{"formula": "L21 Fe2CrAl", "xc": "r2SCAN, with independent particles", "thin-film extinction coefficient (k) at λ = 248 nm": 2.29, "n_film(248 nm)": 1.61}
{"formula": "orthorhombic YIrSi", "sg": "Pnma", "xc": "r2SCAN, with independent particles", "thin-film extinction coefficient (k) at λ = 248 nm": 1.96, "n_film(248 nm)": 2.23}
{"formula": "BaV3O8", "sg": "P21/m", "xc": "r2SCAN+U with the gap of HSE06, with independent particles", "thin-film extinction coefficient (k) at λ = 248 nm": 0.38, "n_film(248 nm)": 2.84}
{"formula": "tetragonal RbAu4Bi4", "sg": "P42/nmc", "xc": "r2SCAN, with independent particles", "thin-film extinction coefficient (k) at λ = 248 nm": 2.12, "n_film(248 nm)": 1.17}